DFT results

Q: What does PBEsol+SOC give for La$_2$CoIr$_3$ (#166) (remark: doubtful: it includes the strain energy of another functional's geometry)?
A: The E$_{mix}$ (ref. LaIr$_2$ and LaCo$_2$, both Fd-3m) is -33.44 meV per atom.

Q: What does PBEsol give for Al substituting for Ni in NiBiTe (Pmn21) (1 in 8)?
A: The ΔE$_{sub}$ is 0.43 eV.